Simulation summary

At the PBE+D3(BJ) level, monoclinic Al3As2InP2 [Pm] (+2.4% biaxial strain in the (001) plane) (remark: doubtful) shows an average electron effective mass of 0.27 m_e.
At the BLYP level, rhombohedral C2SiTi [R3m] shows an average electron effective mass of 0.73 m_e.
According to TPSS, tetragonal As2Ga5P2Sb [I-4m2] has an average electron effective mass of 0.06 m_e.
At the DFT-PBE level, BeCd3S2Se2 [P3m1] (+1% biaxial strain in the (11-20) plane, other dimensions held) shows an average electron effective mass of 0.13 m_e.
At the vdW-DF-C09 level, orthorhombic BGaN2 [Aem2] (remark: doubtful) shows an average electron effective mass of 0.67 m_e.
According to DFT-PBEsol, c-hafnium dioxide has an average electron effective mass of 0.81 m_e.
At the DFT-r2SCAN level, calomel (dimercury dichloride) (+2% biaxial strain in the (100) plane) shows an average electron effective mass of 0.76 m_e.
According to AM05, layered Li2MnO3 (remark: doubtful) has an average electron effective mass of 3.29 m_e.
At the rev-vdW-DF2 level, InScN2 [P3m1] (+1% uniaxial strain along [1-100]) shows an average electron effective mass of 0.20 m_e.
At the DFT-PBEsol level, trigonal BInN2 [P3m1] shows an average electron effective mass of 0.17 m_e.
At the DFT-PBEsol level, orthorhombic O8Si3Sn [Immm] (-1% biaxial strain in the (001) plane) shows an average electron effective mass of 0.35 m_e.
According to DFT-PBEsol, monoclinic Al5GaP6 [Cm] (-2.4% uniaxial strain along [010], other dimensions held) (remark: doubtful) has an average electron effective mass of 0.32 m_e.
According to mBJ, CdHg2Zn2S5 [Imm2] has an average electron effective mass of 0.23 m_e.
According to DFT-PBE, orthorhombic GaLiSTe [Aem2] has an average electron effective mass of 0.25 m_e.
According to DFT-PBEsol, orthorhombic AsCaCdI [Pmm2] (on the lattice of CaMgAsI) has an average electron effective mass of 0.21 m_e.
According to r2SCAN+D4, trigonal CdMg3S3Se3Zn2 [P31m] (+2.4% uniaxial strain along [0001]) has an average electron effective mass of 0.18 m_e.